[OFR2] AlNb2C MAX phase (P6_3/mmc, no. 194), Ca incorporated on the Nb sublattice, 6.25% Ca-doped: electronic DOS in a window of about ±0.4 eV centered on the Fermi energy = 0.364 states/eV per atom
[GGA-PBEsol] VNbCa3O8 (Cm, no. 8) (remark: doubtful): m_e* = 3.55 m_0